Calculated properties

adsorbed CH₃C on Al/Cu-terminated θ-CuAl₂(101), 1.41 nm² cell by r2SCAN+rVV10//rev-vdW-DF2 (remark: not checked against measurements; the surface itself rearranges) => mean formation energy per adsorbate (2.8 per nm², against CH4(g) and H2(g)) 2.58 eV, mean formation energy per adsorbate (4.3 per nm², against CH4(g) and H2(g)) 2.57 eV, mean formation energy per adsorbate (5.7 per nm², against CH4(g) and H2(g)) 2.56 eV, mean formation energy per adsorbate (8.5 per nm², against CH4(g) and H2(g)) 2.67 eV, mean formation energy per adsorbate (9.9 per nm², against CH4(g) and H2(g)) 2.76 eV
monoclinic ZrO₂ (space group P2₁/c), complex formed by a F atom occupying an O lattice site and an interstitial F atom (F(O)–Fᵢ), charge -1, spin 1/2, on the O site with 3 Zr at a mean 2.09 Å, about C1 symmetry, nucleus: Zr with 6 O at 2.03 to 2.30 Å and 1 F at 2.34 Å, 3.42 Å from the atom with the most spin by r2SCAN on HSE06 geometries (remark: hardly checked against measurements for such a metal; much of the isotropic part may be the PAW potential's error; the isotropic part is numerically unsure by about 3 MHz; the orbital term is left out, and may be large; the isotropic part lacks core polarization; in a test radical the isotropic part was over 25% off the all-electron value) => isotropic ⁹¹Zr hyperfine coupling a 8.77 MHz
amorphous Ga-Zn oxide (Ga:Zn = 1:2), Ga atom (bonded to 4 O; 3.07 Å from the defect) at an O vacancy holding one H (charge -1; as H on metal; the missing O was bonded to 1 Ga and 3 Zn; nearest metals Zn at 1.8 Å, Zn at 1.9 Å, Zn at 1.9 Å, Ga at 2.3 Å and Zn at 3.2 Å) by HSE06 on r2SCAN geometries (remark: such values missed their lab check; a learned potential made the glass; metals trap two of the electrons, and in HSE06 such forms are almost never as stable as charge +1; the sign means little, as η is near 1) => quadrupole coupling C_Q of ⁷¹Ga 7.4 MHz
interstitial H near the interface of SiO2 on relaxed Si0.5Ge0.5(001), 0.3 Å into the Si0.5Ge0.5 from interface 1, bonded to 2 Si at charge +1, bonded to 1 Si at charge -1 by r2SCAN meta-GGA (remark: one site in one model; the same calculation in HSE06 missed its lab check) => transition level above valence band of Si0.5Ge0.5 (+1/-1) 0.34 eV
MoCl₅(ads) → MoCl₄(ads) + Cl(ads) on Mo(321) at a NH precoverage of 10.8 nm⁻², 1.11 nm² cell by rev-vdW-DF2 (remark: this method missed its lab check on clean surfaces' barriers; the saddle has no imaginary mode on a rigid slab; the layer rearranges into a higher form than its reference, and a lower one may exist) => energy of the transition state relative to the gas-phase reactant -3.57 eV
Si2CN4 (space group Aea2), Au on C's site by DD-RSH-CAM (remark: spin-orbit coupling matters here, and is left out; less sure for a partly filled d or f shell) => transition level above valence band (0/-1) 3.21 eV, transition level below conduction band (0/-1) 4.25 eV, transition level above valence band (-1/-2) 4.21 eV, transition level below conduction band (-1/-2) 3.24 eV, transition level above valence band (-2/-3) 4.64 eV, transition level below conduction band (-2/-3) 2.81 eV
InAl3P4 (space group P-43m), Pt on In's site, an ordered alloy by r2SCAN with HSE06 band edges => zero phonon line (hole capture at charge -1) 1.42 eV, relaxation energy (hole capture at charge -1) 0.23 eV, mean phonon energy (hole capture at charge -1) 33 meV, lower bound on the Huang Rhys factor (hole capture at charge -1) 6.9, classical barrier to nonradiative capture (hole capture at charge -1) 1.53 eV, emission width at 300 K (hole capture at charge -1) 0.27 eV
cubic In₂O₃, complex formed by a Sn atom occupying an In lattice site and a Zn atom occupying an In lattice site (SnIn–ZnIn), charge +1, spin 1/2, on the In site with 6 O at a mean 2.19 Å and the In site with 6 O at a mean 2.19 Å, about C1 symmetry, nucleus: Sn with 6 O at 2.06 to 2.14 Å, part of the defect, 5.67 Å from the atom with the most spin by PBEsol on HSE06 geometries (remark: a lower, rearranged state exists) => net spin on the atom (in its Voronoi cell) 0.000 electrons
amorphous Ga-Zn oxide (Ga:Zn = 1:1), O atom (neighbours Ga at 1.77 Å (which has 4 O), Ga at 1.78 Å (4 O)), defect-free, quenched sample 8, 1 eV broadening, energy scale calibrated to ZnO's measured peak by r2SCAN with a full core hole (remark: not checked against measurements; a learned potential made the glass) => peak cross-section of the O K-edge absorption (1st of 3 peaks) 1.07 Mb, peak cross-section of the O K-edge absorption (2nd of 3 peaks) 0.46 Mb, peak cross-section of the O K-edge absorption (3rd of 3 peaks) 0.47 Mb
reaction W((CH3)3CN)2(N(CH3)2)2(g) + NH3(g) → W(s) + 5 HCN(g) + 7 CH4(g) by optB88-vdW//rev-vdW-DF2 (remark: this method missed its lab check, putting depositions too far uphill) => electronic reaction energy 5.80 eV, reaction free energy with each gas at 1 bar (200 °C) -2.21 eV, reaction free energy with each gas at 1 bar (300 °C) -3.68 eV, reaction free energy with each gas at 1 bar (400 °C) -5.13 eV
(101)-oriented alpha-cristobalite SiO₂ with a silanol number of 4.9 OH/nm2 (all single silanols), reaction O-Ti(OMe)3* + H2O → O-Ti(OH)(OMe)2* + MeOH (co-reactant's ligand exchange; following O-H* + Ti(OMe)4 → O-Ti(OMe)3* + MeOH; the grafted Ti is bonded to one O and one OH of the surface), 1.63 nm² cell by HSE06-D3(BJ)//r2SCAN+rVV10 with a ωB97M-V cluster correction (remark: not checked against measurements) => adsorption energy before reaction (negative if bound) -0.74 eV, reaction energy (from the separated reactants to the separated products) 0.12 eV, reaction energy (from the separated reactants to the adsorbed products, before desorption) -0.59 eV, desorption energy of the gaseous product 0.71 eV
InP, complex formed by a S atom occupying a P lattice site and a vacant P site (SP–VP), charge +1, spin 1/2, about C1 symmetry, nucleus: S with 3 In at 2.58 to 2.61 Å, part of the defect, 6.27 Å from the atom with the most spin by DD-PBE0 on HSE06 geometries (remark: this charge is never the stable one) => quadrupole coupling eQVzz/h of ³³S 7.94 MHz, net spin on the atom (in its Voronoi cell) 0.020 electrons
dimerized Si(100)-(2×1), θ(H) = 1 ML, one H on every dimer atom, reaction Si-H* + VOCl3 → Si-VOCl2* + HCl (ligand exchange on a hydrogen-ended surface), 1.18 nm² cell by rev-vdW-DF2//r2SCAN+rVV10 (remark: not checked against measurements) => adsorption energy before reaction (negative if bound) -0.36 eV, reaction energy (from the separated reactants to the separated products) 0.61 eV, reaction energy (from the separated reactants to the adsorbed products, before desorption) 0.85 eV
amorphous InGaZnO₄ quenched at 270 K/ps, O atom (bonded to 2 In and 1 Zn; to 2 In and 1 Ga without the defect; 2.59 Å from the defect) at an O vacancy with one H 4.0 Å away (charge -1; as H on metal; the missing O was bonded to 2 In and 1 Ga; the metals nearest to the vacant site are Zn at 1.7 Å, In at 2.0 Å, In at 2.5 Å, Zn at 3.0 Å and Ga at 3.5 Å) by LAK on r2SCAN geometries (remark: such values missed their lab check; a learned potential made the glass; it may ionize in a larger cell; metals trap two of the electrons, and in HSE06 such forms are almost never as stable as charge +1; the sign means little, as η is near 1) => quadrupole coupling C_Q of ¹⁷O -2.09 MHz
uncoated W₂N(001) in the tetragonal β-Mo₂N structure type, ordered monolayer of the thiol C18H38S (R-SH → RS* + ½ H2, R = octadecyl), 3.64 molecules per nm², 2 per cell by r2SCAN+rVV10 on rev-vdW-DF2 geometries (remark: not checked against measurements; the uncoated surface has a lower, rebuilt form) => reaction energy per molecule (from the uncoated surface and the gas, negative if favourable) -3.94 eV
beta-Ga₂O₃ (space group C2/m), complex formed by a N atom occupying an O lattice site and a vacant O site (NO–VO), on the O site with 3 Ga neighbours at a mean 1.91 Å and the O site with 4 Ga neighbours at a mean 2.01 Å, net spin 0 μB at charge +1 and 1 μB at charge 0, in a metastable form at charge +1 by DD-r2SCAN (remark: one charge is never the lowest (negative U); such values missed their lab check) => vertical photoionization energy (electron release from charge 0) 3.30 eV
GaP, Re atom occupying a Ga lattice site (ReGa), in its lowest form at each charge by HSE06 hybrid DFT (remark: a doubtful electronic state; it may have changed its form; not checked against measurements) => transition level above the valence band top at +2% biaxial strain in the (001) plane in the most favourable orientation (+1/0) 0.302 eV
amorphous In-Ga-Zn oxide (In:Ga:Zn = 3:2:1), O atom (neighbours Ga at 1.81 Å (which has 4 O), Ga at 1.87 Å (4 O), Ga at 1.99 Å (5 O); 3.29 Å from the defect) at an O vacancy holding one H (charge +1; as H on metal; the missing O was bonded to 2 In and 1 Ga; nearest metals In at 1.9 Å, In at 2.1 Å, Ga at 2.7 Å, Ga at 3.1 Å and Ga at 3.4 Å) by r2SCAN meta-GGA (remark: such values missed their lab check; a learned potential made the glass) => quadrupole coupling C_Q of ¹⁷O 5.19 MHz, field-gradient asymmetry η 0.42
amorphous In-Zn-O with In:Zn = 1:2, In atom (bonded to 5 O; to 6 O without the defect; 2.81 Å from the defect) at interstitial H (charge +1; as a hydroxyl; nearest metals Zn at 2.5 Å, Zn at 2.5 Å, Zn at 2.7 Å, Zn at 2.7 Å and In at 2.8 Å) by LAK on r2SCAN geometries (remark: such values missed their lab check, which had only other elements; a learned potential made the glass; the sign means little, as η is near 1) => quadrupole coupling C_Q of ¹¹⁵In 296 MHz
SiH₂I adsorbed on the CH₂CHCH₂-precovered Si-terminated CoSi₂(111) surface (6.3 CH₂CHCH₂/nm²), 1.12 nm² cell by r2SCAN+rVV10//rev-vdW-DF2 (remark: the same calculation in rev-vdW-DF2 missed its lab check on clean surfaces; the surface itself rearranges; the layer rearranges into a higher form than its reference, and a lower one may exist; the search may have missed a lower arrangement of the layer) => formation energy (against SiH4(g), HI(g) and H2(g)) 0.27 eV, change in adsorption energy from the clean surface (positive if weaker) 2.23 eV
reaction Rh(Me-amd)(CO)2* → Rh(CH3NC(CH3)NCH2)(CO)2* + H* on Rh(111) precovered with 1.9 Me-amd per nm², 1.57 nm² cell, Me-amd: N,N'-dimethylacetamidinate by harmonic transition-state theory on r2SCAN+rVV10//rev-vdW-DF2 (remark: the same calculation in rev-vdW-DF2 missed its lab check on clean surfaces' barriers; the slab's lower magnetic state isn't used; may be too fast, as any rise to the separated fragments isn't counted) => log10 of the forward rate constant in s⁻¹ (200 °C) 3.9, log10 of the forward rate constant in s⁻¹ (300 °C) 5.2, log10 of the forward rate constant in s⁻¹ (400 °C) 6.1, log10 of the reaction probability per collision from the gas (300 °C, if the layer doesn't block it) 0.0
gaseous AlCl2(dmae), name: dichloro(2-dimethylaminoethoxo)aluminium by binary-encounter-Bethe (BEB) theory on G0W0 levels//ωB97X-D3(BJ) (remark: not checked against measurements) => electron energy at the peak of the ionization cross section 74 eV
h-BN (space group P6₃/mmc), complex formed by an O atom occupying a N lattice site and an O atom occupying a N lattice site (ON–ON), at the measured lattice, charge -1, spin 1/2, about C1 symmetry, nucleus: B with 1 O at 1.40 Å and 2 N at 1.46 to 1.50 Å, 2.14 Å from the atom with the most spin by PBEsol on HSE06 geometries => isotropic ¹¹B hyperfine coupling a 5.60 MHz, axial ¹¹B hyperfine coupling b (A∥ = a + 2b) 7.10 MHz, quadrupole coupling eQVzz/h of ¹¹B 3.00 MHz, net spin on the atom (in its Voronoi cell) 0.108 electrons
one vanadium atom on an unsupported 1T-phase HfSe₂ monolayer with one selenium vacancy on the upper side, at the transition state for passing through by r2SCAN+rVV10 (remark: the spin state depends on the k-mesh) => Hirshfeld moment of V 2.25 μB, net spin moment 3 μB